First-principles data

H-terminated Si0.5Ge0.5(100)-(2×1) (one H per dimer atom), B atom (in BCl2; bonded to 2 Cl, and to Si of the surface) of the adsorbed product of the step Si-H* + BCl3 → Si-BCl2* + HCl, at a coverage of 0.82/nm²
functional: HSE06 ΔSCF on r2SCAN+rVV10 geometries
remark: its lab check passed, but had no case like this; one random arrangement of the alloy; the product may have lower forms; less sure, as electrons probably drifted into a level that the hole pulls down
core-level B 1s binding energy (from the vacuum level of the adsorbate-free surface, calibrated to one measured line): 195.76 eV